Computed values

formula  symmetry  system  theory  remark  result
YAl3N4  #8  K at the Y position (K_{Y}), an ordered alloy  DFT-r2SCAN  this charge state isn't settled  nearest-neighbor K-N distance (charge state 0) 2.27 Å; off-center displacement of K (charge state 0) 0.25 Å; nearest-neighbor K-N distance (charge state -1) 2.26 Å; off-center displacement of K (charge state -1) 0.22 Å; nearest-neighbor K-N distance (charge state -2) 2.33 Å; off-center displacement of K (charge state -2) 0.08 Å
Al7BN8  #8  K at the Al position (K_{Al}), an ordered alloy, on the 4b site with 4 N neighbours at a mean 1.90 Å  DFT-r2SCAN  this charge state isn't settled  nearest-neighbor K-N distance (charge state -2) 2.34 Å; off-center displacement of K (charge state -2) 0.30 Å